Calculations on CoRh$_6$Pt (P4/mmm) with r2SCAN yield a ρλ along the worst axis of 11.2 ×10⁻¹⁶ Ω m².

Calculations on YAu$_3$Zn$_9$ (C2/m) with r2SCAN yield a ρλ along the worst axis of 16.5 ×10⁻¹⁶ Ω m².

Calculations on MoNiIr$_2$ (Pmmn) with r2SCAN yield a ρλ along the worst axis of 18.6 ×10⁻¹⁶ Ω m².

Calculations on Pt$_3$Al (I4/mcm) with r2SCAN yield a ρλ along the worst axis of 15.3 ×10⁻¹⁶ Ω m².

Calculations on VGeAs (P4/nmm) with r2SCAN yield a ρλ along the worst axis of 57.5 ×10⁻¹⁶ Ω m².

Calculations on Mg$_2$Pd$_9$Zn (P4/mmm) with r2SCAN yield a ρλ along the worst axis of 9.95 ×10⁻¹⁶ Ω m².

With r2SCAN, we obtain for Nb$_{12}$PdAl$_3$ (Pmmm) a ρλ along the worst axis of 18.7 ×10⁻¹⁶ Ω m².

Calculations on Hf$_2$VPtN (P4/mmm) with r2SCAN yield a ρλ along the worst axis of 125 ×10⁻¹⁶ Ω m².

Calculations on Fe$_3$Rh$_4$Ge (P4/mmm) with r2SCAN yield a ρλ along the worst axis of 34.7 ×10⁻¹⁶ Ω m² and a spin polarization of the current of -26 %.

Calculations on MgPd$_6$As (P4/mmm) with r2SCAN yield a ρλ along the worst axis of 14.3 ×10⁻¹⁶ Ω m².

With r²SCAN+U, we obtain for Pu$_3$Br$_3$F$_5$ (P$\bar{6}$2m) a ρλ along the worst axis of 907 ×10⁻¹⁶ Ω m² and a spin polarization of the current of 100 %.

Calculations on Ta5Ga2Ge (I4/mcm) with r2SCAN yield a ρλ along the worst axis of 22.8 ×10⁻¹⁶ Ω m².